Simulation summary

r²SCAN gives an In atom (bonded to 5 O; to 6 O without the defect; 2.43 Å from the defect) at an O vacancy holding one H (charge +1; as H on metal; the missing O was bonded to 3 In and 1 Zn; nearest metals Zn at 1.9 Å, In at 2.0 Å, In at 2.4 Å, In at 2.4 Å and Ga at 3.5 Å) in amorphous form of InGaZnO4 (remark: not checked against measurements; a learned potential made the glass; without the cell's charged background, about 0.2 eV higher per unit of positive charge; with the core hole its sign may differ) an initial-state In 1s binding-energy shift (relative to its element's mean in the defect-free film) of 0.35 eV and an initial-state In 1s binding-energy shift (relative to the same atom without the defect) of 0.49 eV.